* an O vacancy with added N near the interface of amorphous HfO2 on amorphous In2O3, 2.0 Å into the amorphous HfO2 from interface 1: TASK (remark: one site in one model; the passivant doesn't stay bonded at the defect; the defect moves or rebonds away from this site; includes a wider rearrangement of the stack; the same calculation in HSE06 missed its lab check) (+5/+4) charge transition level above the VBM of amorphous In2O3 0.54 eV